Simulation summary

At the rSCAN level, a 2D form of SnPbSSe (remark: doubtful: it includes the strain energy of another functional's geometry) shows an energy of mixing from Sn2SSe and Pb2SSe as such sheets of -3.796 meV/atom.
At the HSE06 level, a 2D form of Sn$_3$PbS$_2$Se$_2$ (remark: doubtful: it includes the strain energy of another functional's geometry) shows an energy of mixing from Sn2SSe and Pb2SSe as such sheets of 6.566 meV/atom.